| compound | space group | method | calculated E_gap [eV] |
|---|---|---|---|
| AlGe | Cmmm | GGA-PBEsol | 0.00 |